crystal & method & remark & result \\
\hline
one W atom on free-standing monolayer 1H-MoS2 with a vacancy of one Mo and all its six S neighbours & rev-vdW-DF2 on r2SCAN+rVV10 geometries & the same calculation in r2SCAN+rVV10 missed its lab check; includes a lasting relaxation of the sheet; the empty opening is metastable & energy at the penetration transition state, referenced to the free atom -8.58 eV; transition-state energy for passing through the sheet, relative to an adatom on the pristine sheet -6.44 eV \\
RuCl(CO) adsorbed on Ru(0001) & r2SCAN+rVV10//rev-vdW-DF2 & the same calculation in rev-vdW-DF2 missed its lab check & formation energy relative to Ru(s), CH$_{4}$(g), H$_{2}$O(g), HCl(g) and H$_{2}$(g) 0.39 eV \\